First-principles data

Y2TaNbO8 in C2, No. 5, substitutional Ba impurity at the Y site (Ba_Y) (site 1 of 2), 1 out of 4
functional: AM05
net spin magnetic moment per cell: 0.936 μB
maximum site-projected spin moment: 0.144 μB

HfO2 in P42/nmc, Cu substituting for Hf, 1 in 8
functional: WC
net spin magnetic moment per cell: 3 μB
maximum site-projected spin moment: 0.936 μB